First-principles data

1. Zn2OS in I-42d, No. 122, (110)-oriented surface, 3.5 Å thick film: DFT-HSE06 average distance from each atom to its closest neighbor 1.968 Å, distance between the top and bottom atomic planes of the slab 2.618 Å, minimum interatomic distance 1.874 Å
2. Ti3Sb in Pm-3m, No. 221, (111)-oriented surface, 7.1 Å thick film: DFT-r2SCAN average distance from each atom to its closest neighbor 2.842 Å, distance between the top and bottom atomic planes of the slab 5.217 Å, minimum interatomic distance 2.819 Å
3. ScZr2Bi in Cmcm, (010) surface, 10.4 Å film: DFT-r2SCAN average distance from each atom to its closest neighbor 3.051 Å, distance between the top and bottom atomic planes of the slab 7.304 Å, minimum interatomic distance 3.051 Å
4. YPdAl in Pnma, (001) surface, 11.5 Å film: DFT-r2SCAN average distance from each atom to its closest neighbor 2.653 Å, distance between the top and bottom atomic planes of the slab 10.33 Å, minimum interatomic distance 2.561 Å
5. SrZrPI in R3m, (11-20) surface, 4.0 Å film: DFT-r2SCAN average distance from each atom to its closest neighbor 2.731 Å, distance between the top and bottom atomic planes of the slab 3.092 Å, minimum interatomic distance 2.529 Å
6. Ir3Co in I4/mmm, No. 139, (100)-oriented surface, 3.7 Å thick film: DFT-r2SCAN average distance from each atom to its closest neighbor 2.541 Å, distance between the top and bottom atomic planes of the slab 1.947 Å, minimum interatomic distance 2.534 Å
7. Li2ReBr6 in P-31m, No. 162, nanosheet, layer count 2: r2SCAN+rVV10 (remark: not the ground state) average distance from each atom to its closest neighbor 2.561 Å, thickness between the outermost atoms 9.179 Å, average interlayer distance d 6.240 Å
8. K2MoO2S2 (potassium dithiomolybdate) in C2/c, No. 15, (001)-oriented surface, 12.3 Å thick film: DFT-HSE06 average distance from each atom to its closest neighbor 2.165 Å, distance between the top and bottom atomic planes of the slab 11.69 Å, minimum interatomic distance 1.728 Å